Computed values

r2SCAN predicts that rhombohedral Zr4C3N [R-3m] has an atomic volume of 12.8 Å3/atom.

r2SCAN predicts that cubic Nb6CuGa [Pm-3] has an atomic volume of 16.9 Å3/atom.

r2SCAN predicts that monoclinic NaZn3(H2AsO4)(AsO4)2 [C2/c] has an atomic volume of 11.0 Å3/atom.

r2SCAN gives monoclinic LiEuLuS3 [C2/m] an atomic volume of 21.1 Å3/atom.

r2SCAN+rVV10 predicts that triclinic In2SiS3 [P-1] has an atomic volume of 25.0 Å3/atom.

r2SCAN gives monoclinic Ba2La3Sn4 [P21/c] an atomic volume of 36.5 Å3/atom.

r2SCAN predicts that rhombohedral La3Ni7Rh2 [R-3m] has an atomic volume of 15.7 Å3/atom.

r2SCAN+U+rVV10 gives MgNi3F8 [R-3m] an atomic volume of 11.2 Å3/atom.

r2SCAN+rVV10 predicts that monoclinic RbTe3 [C2/m] has an atomic volume of 39.4 Å3/atom.

r2SCAN predicts that Zr4InSn [P4/mcc] has an atomic volume of 23.0 Å3/atom.

r2SCAN predicts that HfMn5Al7 [Imm2] has an atomic volume of 14.7 Å3/atom.

r2SCAN+rVV10 gives monoclinic Sc(NO3)3 [P21/c] an atomic volume of 11.1 Å3/atom.